DFT results

| Formula | Symmetry | Case | Theory | Result |
|---|---|---|---|---|
| orthorhombic LiZn2InSe4 | Pmn2_1 | Na replacing Zn (Na_Zn) | the study of a defect (r2SCAN, against HSE06's band edges, with one trapped carrier's self-interaction removed) | defect formation enthalpy at mid-gap EF under the growth conditions most favourable to the defect 0.48 eV |
| tetragonal SrMnSi | P4/nmm | - | r2SCAN+rVV10 | cell volume per atom 25.5 Å3/atom |